r2SCAN meta-GGA predicts that RbSbSiO5 (Pna21) has a magnetic moment of 0.00 μB/atom. DD-r2SCANH with spin-orbit coupling predicts that monoclinic Ba2LaNbO6 (C2/m, No. 12) has a calculated band gap of 5.43 eV.